First-principles data

Calculations on Mg2SnSiAs4 (I-4) (+1% biaxial strain in the (100) plane) with DFT-LDA yield a hole effective mass (harmonic mean over directions) of 0.211 m_e, an E(ε) − E(0) of 1.065 meV per atom and an average of the two in-plane principal stresses (tension taken as positive) of 0.739 GPa.